Calculated properties

When Cu substituting for Zn (CuZn) in wurtzite zinc(II) oxide [P63mc] (charge 0, spin 1/2, about Cs symmetry, nucleus: Zn with 4 O at 1.96 to 1.99 Å, 3.17 Å from the atom with the most spin, mean of 2 alike) is calculated with PBEsol on HSE06 geometries (remark: not a gapped ground state in this method; its structure isn't quite that of the measured centre; the isotropic part lacks core polarization), the ⁶⁷Zn isotropic hyperfine interaction A_iso is -2.23 MHz and the axial component (A∥ − A_iso)/2 of the ⁶⁷Zn hyperfine tensor is -0.62 MHz.

We ran rev-vdW-DF2 on amidinate ligand loss from Al(N(CH3)2)(Me-amd)* to give Al(N(CH3)2)* and Me-amd* on Al/Sc-terminated Al3Sc(111) (Me-amd: N,N'-dimethylacetamidinate) (remark: this method missed its lab check; DFT didn't follow the whole path) and found that its barrier height from the adsorbed reactant to the transition state is 0.95 eV.

When CNH on the Al/Co-terminated (110) surface of CoAl is calculated with optB88-vdW//rev-vdW-DF2 (remark: the same calculation in rev-vdW-DF2 missed its lab check), the formation energy E_f with respect to gaseous CH4, NH3 and H2 is 1.38 eV.

When gaseous IrH(C2H4)CpI is calculated with ωB97X-D3(BJ), the permanent dipole moment is 5.75 D.